Simulation summary

AlTi4W5 [#123] was studied in HSE06 (remark: doubtful), where its isotropic shear modulus μ (Hill approximation) equals 54.82 GPa, its Young's modulus E in the Hill approximation equals 150.2 GPa, its elastic constant C11 equals 239.6 GPa, its elastic constant C13 equals 179.2 GPa, its elastic constant C33 equals 320.1 GPa and its Poisson's ratio ν_H in the Hill approximation equals 0.370.

Within r²SCAN+D3(BJ), HfTiS2Se2 [#10] is found to have an isotropic shear modulus μ (Hill approximation) of 26.94 GPa, a Young's modulus E in the Hill approximation of 65.63 GPa and a Poisson's ratio ν_H in the Hill approximation of 0.218.

VMoNi8 [P4/m] was studied in SevenNet-0 (machine-learned potential), where its isotropic shear modulus μ (Hill approximation) equals 58.61 GPa, its Young's modulus E in the Hill approximation equals 160.1 GPa, its elastic constant C11 equals 261.4 GPa, its elastic constant C12 equals 163.6 GPa, its elastic constant C13 equals 177.9 GPa and its elastic constant C33 equals 231.4 GPa.

GdKSe2 [#166] (keeping the GdTlSe2 lattice) was studied in PBEsol, where its isotropic shear modulus μ (Hill approximation) equals 24.34 GPa, its Young's modulus E in the Hill approximation equals 60.86 GPa, its elastic constant C11 equals 79.98 GPa, its elastic constant C12 equals 22.88 GPa, its elastic constant C13 equals 24.16 GPa and its elastic constant C33 equals 64.41 GPa.